With PBEsol on r2SCAN geometries, we obtain for Hf incorporated on the Ta sublattice in cubic tantalum carbide TaC [No. 225] (remark: not checked against measurements) a Hf impurity formation energy, referenced to bulk Hf and bulk Ta of -0.86 eV.
With HSE06 on r2SCAN geometries, we obtain for iridium interstitial in amorphous hydrogenated silicon, 10 at.% hydrogen (charge +1, Fermi level at mid-gap, mean over cells' lowest sites) (remark: not checked against measurements; a learned potential made the glass; the glass settled further in some cells) a solution energy relative to an isolated Ir atom of -7.38 eV.
Calculations on Os incorporated on the Ru sublattice in tetragonal Ru2Al3 intermetallic [No. 139] with r²SCAN (remark: not checked against measurements) yield an Os impurity formation energy, referenced to bulk Os and bulk Ru of 0.52 eV.
Calculations on Na incorporated on the Rh sublattice in cubic RhAl intermetallic [No. 221] with r²SCAN (remark: not checked against measurements) yield a Na impurity formation energy, referenced to bulk Na and bulk Rh of 3.85 eV.
Calculations on K incorporated on the Nb sublattice in cubic niobium carbide NbC [No. 225] with optB86b-vdW on r2SCAN geometries (remark: not checked against measurements; may not be converged with the cell's size) yield a K impurity formation energy, referenced to bulk K and bulk Nb of 6.90 eV.
Calculations on an excess Ni atom in non-crystalline Zn2SiO4 (charge 0, mean over cells' lowest sites) with HSE06 on r2SCAN geometries (remark: not checked against measurements; a learned potential made the glass; charge or spin leaves the guest in some cells; an electronic state is unsure) yield a solution energy relative to an isolated Ni atom of -2.09 eV.
With r²SCAN, we obtain for Pt on N's site in Ta4N5 [I4/m] (the lowest of the inequivalent sites) (remark: not checked against measurements) a solution energy of Pt relative to bulk Pt and N2 of 3.91 eV.
With r²SCAN, we obtain for Ga incorporated on the Zr sublattice in orthorhombic zirconium silicide ZrSi2 [No. 63] (rich limits set by the pure elements or spontaneous vacancies, ignoring other compounds) (remark: not checked against measurements) a heat of solution of bulk gallium at the Zr-rich limit of 4.17 eV and a heat of solution of bulk gallium at the Si-rich limit of 2.58 eV.